| crystal | space group | method | net magnetization [μ_B/atom] |
|---|---|---|---|
| rutile molybdenum(IV) oxide | - | DFT (PBEsol) | 0.62 |
| VCuCl2F | C2/m | revTPSS | 0.00 |